SnO2:Cl (P42/mnm, 1.04% of O sites, [Cl] = 5.7×10²⁰ cm⁻³), periodic array of neutral dopants, at the undoped r2SCAN lattice, site symmetry mm2, no spin-orbit coupling by LAK on r2SCAN geometries (remark: not checked against measurements; another form is close in energy, and other methods may prefer it) => dopant scattering potential for electrons (rms matrix element times cell volume, between states 0.57 Å⁻¹ apart and 1.07 eV from the band edge) 59 eV Å³
polar orthorhombic HfO2 (space group Pca2_1) with 3.12% of the cations replaced by Lu and 3.12% by Ta, stress-free, one quasi-random Hf30LuTaO64 cell, single domain, axis 1 the long one and 3 along the polarization as counted from fluorite by PBEsol (remark: not checked against measurements) => elastic constant C11 387 GPa, elastic constant C22 396 GPa, elastic constant C33 385 GPa, elastic constant C23 131 GPa, elastic constant C13 117 GPa, elastic constant C12 151 GPa